First-principles data

CoNb2O6 [No. 12]; r²SCAN+U; net spin moment 0.00 μB/atom
Ag2S [No. 63]; r2SCAN; 11 component of the elastic stiffness tensor in Voigt notation 118 GPa; 12 component of the elastic stiffness tensor in Voigt notation 55.9 GPa; 13 component of the elastic stiffness tensor in Voigt notation 31.8 GPa; 22 component of the elastic stiffness tensor in Voigt notation 50.8 GPa; 23 component of the elastic stiffness tensor in Voigt notation 19.2 GPa; 33 component of the elastic stiffness tensor in Voigt notation 30.7 GPa
Tl2Mg3Cl8 [No. 12]; r²SCAN+rVV10 shifted to the HSE06 gap; long-wavelength index of refraction 1.78; optical permittivity ε_opt 3.17; RI at 589 nm 1.81; static electronic birefringence 0.055; double refraction for 589 nm light 0.060; νd 33
AuRh2Te4 [No. 12]; r2SCAN; mean imaginary part of the interband dielectric function from 800 to 2500 nm 28
C12H7CuN6O2 [P21]; r²SCAN+rVV10; B/G 2.40; longitudinal sound velocity vL 3.85 km s⁻¹; transverse speed of sound 1.99 km s⁻¹; average elastic wave velocity vm 2.23 km s⁻¹; ΘD 295 K; κph,min 0.86 W/mK
Ag5PTe2Se4 [Amm2]; r²SCAN+rVV10; electronic density of states at the Fermi level N(EF) 0.17 per eV per atom
B19 MoRh [Pmma]; r2SCAN; absorptive part of the interband relative permittivity at 3 eV 30; absorptive part of the interband relative permittivity at 5 eV 11
TiPd5Cu4 [No. 123]; r2SCAN; electronic density of states at the Fermi level N(EF) 0.41 per eV per atom
Sc3OsC4 [Immm]; r2SCAN; mean Bader effective charge QB of Sc 1.68 e; mean Bader effective charge QB of Os -0.15 e; mean Bader effective charge QB of C -1.22 e
CuMnFeTe3 [No. 11]; r²SCAN+rVV10; enthalpy of formation -0.23 eV atom⁻¹
Ag3PdCl8 [No. 166]; r²SCAN+rVV10; partial DOS of Ag 4d states at EF per eV and Ag atom 0.99; partial DOS of Pd 4d states at EF per eV and Pd atom 0.20; partial DOS of Cl 3p states at EF per eV and Cl atom 0.51
Cs3Cu2NpBr9 [C2/m]; r²SCAN+rVV10; NN Cu–Br separation 2.50 Å; NN Np–Br separation 2.81 Å; NN Cs–Br separation 3.66 Å